1. amorphous HfO2 with 6.7 OH per nm², trimethylgallium adsorbed on a full inhibitor layer of butanethiol (bound by BuSH + OH* → C4H9S* + H2O; 3.3 per nm²), 1.19 nm² cell, gas at 10 Pa: transition-state theory on ωB97M-V//r2SCAN+rVV10 (remark: not checked against measurements; one patch of a glass that a learned potential made; with estimated vibrations) log₁₀ of the equilibrium fractional surface coverage of the undissociated molecule at 250 °C, reactions excluded -6.4
2. pristine (100) surface of TiN, bis(ethylcyclopentadienyl)ruthenium adsorbed on a full inhibitor layer of iodoethane (bound by EtI → C2H5* + I*; 1.7 per nm²), less one molecule per cell,, at a gas pressure of 10 Pa, in a 1.78 nm² simulation cell: transition-state theory on r2SCAN+rVV10 (remark: not checked against measurements; with estimated vibrations) log₁₀ of the equilibrium fractional surface coverage of the undissociated molecule at 250 °C, reactions excluded -0.5
3. bare W(110) surface, MoCl5 adsorbed on a full inhibitor layer of imidazole (bound by imidazole → C3H3N2* + ½ H2; 6.1 per nm²), at a gas pressure of 10 Pa, in a 1.48 nm² simulation cell: transition-state theory on optB88-vdW//r2SCAN+rVV10 (remark: not checked against measurements; each molecule is taken to wait as the bound ion; the adsorbed precursor is ionized, so this holds only at about one per cell; with estimated vibrations) log₁₀ of the equilibrium fractional surface coverage of the undissociated molecule at 400 °C, reactions excluded 0.0
4. a-SiO₂ with a surface OH coverage of 4.1 per nm², tetrakis(dimethylamido)hafnium adsorbed on a full inhibitor layer of octylphosphonic acid (bound by OctPO3H2 + OH* → PC8H18O3* + H2O; 4.1 per nm²), at a gas pressure of 10 Pa, in a 1.45 nm² simulation cell: transition-state theory on optB88-vdW//r2SCAN+rVV10 (remark: not checked against measurements; one patch of a glass that a learned potential made; the slab has a lower form; with estimated vibrations) log₁₀ of the equilibrium fractional surface coverage of the undissociated molecule at 250 °C, reactions excluded -5.5
5. bare Cu(111) surface, hydridodimethylaluminium adsorbed on a full inhibitor layer of butanethiol (bound by BuSH → C4H9S* + ½ H2; 6.1 per nm²), at a gas pressure of 10 Pa, in a 1.48 nm² simulation cell: transition-state theory on optB88-vdW//r2SCAN+rVV10 (remark: not checked against measurements; with estimated vibrations) log₁₀ of the equilibrium fractional surface coverage of the undissociated molecule at 250 °C, reactions excluded -8.3